Calculated properties

Task: estimate the r²SCAN result for Zr-umbite (K2ZrSi3O9·H2O).
Answer: E_f -2.7 eV per atom